DFT results

La2MnO6 (space group C2/c) | r2SCAN+U shifted to the HSE06 gap | static index of refraction (electronic only) 2.23 | ε∞ 4.98 | optical constant n at 589 nm 2.40 | birefringence in the long-wavelength limit 0.090 | birefringence Δn at 589 nm 0.224 | threshold energy for direct absorption of 1 per micrometer 2.11 eV
LiTlInF6 (space group P312) | r2SCAN shifted to the HSE06 gap | static index of refraction (electronic only) 1.93 | ε∞ 3.72 | optical constant n at 589 nm 1.13 | birefringence in the long-wavelength limit 0.260 | birefringence Δn at 589 nm 0.659 | threshold energy for direct absorption of 1 per micrometer 1.50 eV
C6H12ClNO2 (space group P2_1, no. 4) | r2SCAN+rVV10 shifted to the HSE06 gap | static index of refraction (electronic only) 1.60 | ε∞ 2.56 | optical constant n at 589 nm 1.61 | birefringence in the long-wavelength limit 0.050 | birefringence Δn at 589 nm 0.052 | Abbe value 64
VF3 (space group C2/c, no. 15) | r2SCAN+U shifted to the HSE06 gap | static index of refraction (electronic only) 1.61 | ε∞ 2.60 | optical constant n at 589 nm 1.65 | birefringence in the long-wavelength limit 0.080 | birefringence Δn at 589 nm 0.116 | Abbe value 16; vs measured: VF3 (R-3c): refractive index 1.544 (at 589 nm, along c)
BaPm2PdO5 (space group P4/mbm, no. 127) | r2SCAN shifted to the HSE06 gap | static index of refraction (electronic only) 2.16 | ε∞ 4.65 | optical constant n at 589 nm 2.21 | birefringence in the long-wavelength limit 0.061 | birefringence Δn at 589 nm 0.075 | Abbe value 28
Cs2US4 (space group I4/mmm) | r2SCAN+rVV10 shifted to the HSE06 gap | static index of refraction (electronic only) 2.57 | ε∞ 6.61 | optical constant n at 589 nm 1.96 | birefringence in the long-wavelength limit 0.243 | birefringence Δn at 589 nm 1.504 | threshold energy for direct absorption of 1 per micrometer 1.46 eV
Tl3InF6 (space group Fm-3m, no. 225) | r2SCAN shifted to the HSE06 gap | static index of refraction (electronic only) 1.78 | ε∞ 3.17 | optical constant n at 589 nm 1.83 | Abbe value 21 | threshold energy for direct absorption of 1 per micrometer 3.68 eV | theoretical optical absorption onset relative to Eg 0.03 eV; vs measured: refractive index 1.746 (cubic, single crystal, at 589 nm)
Rb2BaSrBr6 (space group P2_1/c, no. 14) | r2SCAN+rVV10 shifted to the HSE06 gap | static index of refraction (electronic only) 1.68 | ε∞ 2.82 | optical constant n at 589 nm 1.71 | birefringence in the long-wavelength limit 0.007 | birefringence Δn at 589 nm 0.008 | Abbe value 36